Calculated properties

| formula | space group | case | functional | remark | result |
|---|---|---|---|---|---|
| Sr3CaAu2Zn6 | Pm | - | r2SCAN meta-GGA | - | mass density 6.553 g cm⁻³; average nearest-neighbor distance 2.830 Å; unit cell dimension a 7.660 Å; unit-cell edge length b 4.616 Å; cell parameter along the c axis 7.806 Å; lattice angle β of the conventional cell 90.66 degrees |
| Y2Ni3B6 | Cmmm | (010) surface plane, 8.6 Å slab | r2SCAN meta-GGA | - | surface energy γ 2.9 J/m2 |
| Ca4AgCuN2 | Amm2 | (110) surface plane, 7.1 Å slab | DFT (PBEsol) | - | WF 3.3 eV |
| Hf4AuS8 | F-43m | - | HSE06 hybrid DFT | - | electronic DOS in a window of about ±0.4 eV centered on the Fermi energy 0.250 states/eV per atom |
| SrIn8 | I4/mmm | (100) surface plane, 19.6 Å slab | HSE06 hybrid DFT | doubtful: the cells may differ in a second way, such as a distortion that only some of them made, so their differences needn't come from the stated change | electronic DOS in a window of about ±0.2 eV centered on the Fermi energy 0.430 states/eV per atom |
| Hf2Nb2CN2 | Imm2 | - | HSE06 hybrid DFT | - | electronic DOS in a window of about ±0.2 eV centered on the Fermi energy 0.258 states/eV per atom |
| Rb2AgCl7 | C2/m | (010) surface plane, 10.3 Å slab | r2SCAN+D3(BJ)-ATM | - | surface energy γ 0.2 J/m2 |
| MnIrCoAl | F-43m | - | MGGAC | - | electronic DOS in a window of about ±0.2 eV centered on the Fermi energy 0.485 states/eV per atom; mean carrier speed at the Fermi energy 2.256 10⁵ m/s; spin polarization near the Fermi level 40.08 %; highest spin magnetic moment among all atomic sites 3.315 μB |
| LaNi4Au | P-6m2 | neutral lanthanum-site vacancy (V_{La}), periodic cell with 36 atoms | optB88-vdW | - | spin polarization near the Fermi level -26.76 %; cell spin magnetic moment 5.995 μB; highest spin magnetic moment among all atomic sites 0.332 μB |
| CaPtAl | Pnma | - | HSE06 hybrid DFT | doubtful: it includes the strain energy of another functional's geometry | formation enthalpy -1.0 eV atom⁻¹ |
| Mg4IrCu3 | P4/mmm | neutral magnesium antisite on the copper site (Mg_{Cu}) (site 3 of 3), periodic cell with 32 atoms | r2SCAN meta-GGA | - | average outward movement of the atoms coordinating the defect site 0.107 Å; max. displacement of host atoms 0.108 Å |
| MgCdTe2 | C2/m | (010) surface, 4.2 Å film | r2SCAN+D4+SOC | - | calculated energy gap 1.4 eV |
| Hf3Zr3Nb2N8 | C2/m | - | r2SCAN meta-GGA | - | electronic DOS in a window of about ±0.4 eV centered on the Fermi energy 0.314 states/eV per atom |
| BiMnSe3 | P21/m | (010) surface, 3.6 Å film | DFT (PBEsol) | - | average nearest-neighbor distance 2.473 Å; slab thickness d between the centres of the outermost atoms 2.550 Å; min. internuclear distance 2.339 Å |
| SrCu2O3 | Cmmm | scandium at the copper position (Sc_{Cu}), 1 out of 12 | r2SCAN meta-GGA | - | electronic DOS in a window of about ±0.4 eV centered on the Fermi energy 0.301 states/eV per atom |
| TiTaMo2 | P4mm | (110) surface, 8.9 Å film | EAM (force field) | - | surface energy γ 1.9 J/m2 |
| Nb2Al3 | C2/m | (100) surface plane, 10.4 Å slab | MS1 | - | electronic DOS in a window of about ±0.2 eV centered on the Fermi energy 0.481 states/eV per atom |
| Sc6S5 | C2/m | (110) surface plane, 15.5 Å slab | HISS | - | electronic DOS in a window of about ±0.2 eV centered on the Fermi energy 0.424 states/eV per atom |
| Ca8Sb5Te | I-4 | tin at the antimony position (Sn_{Sb}) (site 1 of 2), 1 out of 10 | DFT (PBEsol) | - | energy of substitution 1.3 eV |
| VMoO5 | P4/n | potassium at the molybdenum position (K_{Mo}), 1 out of 4 | DFT (PBEsol) | doubtful | electronic DOS in a window of about ±0.4 eV centered on the Fermi energy 0.409 states/eV per atom; cell spin magnetic moment 0.995 μB |
| MgMnRh2 | P4/mmm | - | optB88-vdW | - | electronic DOS in a window of about ±0.4 eV centered on the Fermi energy 0.666 states/eV per atom; highest spin magnetic moment among all atomic sites 3.286 μB |
| Zr4Se3Te5 | Pm | sheet, 2-layer stack | rev-vdW-DF2 | - | electronic DOS in a window of about ±0.2 eV centered on the Fermi energy 0.258 states/eV per atom |
| Sn2BiTaO6 | R3 | aluminum at the tin position (Al_{Sn}) (site 2 of 2), 1 out of 8 | HSE06 hybrid DFT | - | calculated maximum bandgap in the neighbourhood of the Fermi energy 2.637 eV; calculated energy gap between occupied and unoccupied states 0.000 eV |
| Co2Ge3O8 | C2/m | (100) surface, 14.3 Å film | HSE06 hybrid DFT | - | ionisation energy 5.9 eV |